1. SrLu₂O₄ [Cmcm, orthorhombic], V_Sr migration, ion charge: 2, path: the easiest: r²SCAN on a learned potential's paths migration energy barrier 1.22 eV